{"compound": "iron titanium silicide Fe4TiSi3", "space_group": "P4/mmm", "system": "Ge replacing Si (site 3 of 3), 1 out of 12", "method": "PBEsol", "N(E) within ~0.4 eV of E_F [states/eV per atom]": 0.416}
{"compound": "MnPd4Cu4", "space_group": "I4/mmm", "method": "PBEsol", "V/N [Å3/atom]": 13.0}
{"compound": "cubic perovskite BaNbO3", "space_group": "Pm-3m", "system": "Na substituting for Nb, 1 in 8", "method": "MACE-MPA-0 (machine-learned potential)", "substitution energy [eV]": 0.06}
{"compound": "GaB2P3", "space_group": "Imm2", "system": "(100) facet, film thickness 8.4 Å", "method": "PBEsol", "electron affinity χ [eV]": 4.88}